compound, symmetry, system, functional, remark, result
YGa₂, "P6/mmm, no. 191", "(112̄0) surface, 10.6 Å film", DFT (PBEsol), doubtful, D(E) averaged from about 0.2 eV below to about 0.2 eV above EF 0.717 states/eV per atom
Sn₂CGe, "R3m, no. 160", -, revPBE, -, D(E) averaged from about 0.2 eV below to about 0.2 eV above EF 0.183 states/eV per atom; ⟨vF⟩ 4.442 10⁵ m/s
D024 HfPd3, P63/mmc, "(0001) surface, 7.0 Å film", DFT (r2SCAN), -, D(E) averaged from about 0.2 eV below to about 0.2 eV above EF 0.357 states/eV per atom
LaSe, -, "(001) thin film, about 9 Å thick, with Lu for the outermost La", PW91, -, D(E) averaged from about 0.2 eV below to about 0.2 eV above EF 0.450 states/eV per atom
SrCdSi₃, "I4mm, no. 107", -, r2SCAN+D4, -, D(E) averaged from about 0.2 eV below to about 0.2 eV above EF 0.296 states/eV per atom
PdSi, "Pmmn, no. 59", "(001) surface, 20.0 Å film", r2SCAN+rVV10, -, D(E) averaged from about 0.2 eV below to about 0.2 eV above EF 0.191 states/eV per atom
dhcp Co, -, "(0001) surface, 6.0 Å film", DFT (LDA), -, D(E) averaged from about 0.2 eV below to about 0.2 eV above EF 1.235 states/eV per atom; spin polarization ratio near the Fermi energy -68.63 %; largest atomic spin magnetic moment 1.652 Bohr magnetons
B4N2PAs, P3m1, -, DFT (PBE), -, D(E) averaged from about 0.2 eV below to about 0.2 eV above EF 0.063 states/eV per atom; Hill shear modulus 134.7 GPa; E_VRH 328.7 GPa; c11 342.7 GPa; c12 128.5 GPa; c13 62.21 GPa
MoP₂, "Cmc2₁, no. 36", -, vdW-DF2, -, D(E) averaged from about 0.2 eV below to about 0.2 eV above EF 0.173 states/eV per atom
Fe₂SSe, "P4mm, no. 99", -, rev-vdW-DF2, -, D(E) averaged from about 0.2 eV below to about 0.2 eV above EF 0.632 states/eV per atom; ⟨vF⟩ 2.733 10⁵ m/s
black As, -, "two-dimensional crystal, 3 layers", rev-vdW-DF2, -, D(E) averaged from about 0.2 eV below to about 0.2 eV above EF 0.044 states/eV per atom
MgAg, "R3̄m, no. 166", "(101̄0) surface, 6.1 Å film", DFT (PBEsol), doubtful, D(E) averaged from about 0.2 eV below to about 0.2 eV above EF 0.440 states/eV per atom
B2 FeRh, "Pm3̄m, no. 221", "(110) surface, 10.6 Å film", DFT (PBE), doubtful, D(E) averaged from about 0.2 eV below to about 0.2 eV above EF 0.821 states/eV per atom
NiFe, "C2/m, no. 12", "(100) surface, 16.5 Å film", DFT (PBE), -, D(E) averaged from about 0.2 eV below to about 0.2 eV above EF 0.987 states/eV per atom; spin polarization ratio near the Fermi energy -66.97 %; largest atomic spin magnetic moment 2.822 Bohr magnetons
Ni₂GeSi, "P2₁/m, no. 11", "(010) surface, 6.8 Å film", DFT (LDA), -, D(E) averaged from about 0.2 eV below to about 0.2 eV above EF 0.444 states/eV per atom
orthorhombic PtSi, -, "(001) surface, 12.0 Å film", DFT (r2SCAN), -, D(E) averaged from about 0.2 eV below to about 0.2 eV above EF 0.277 states/eV per atom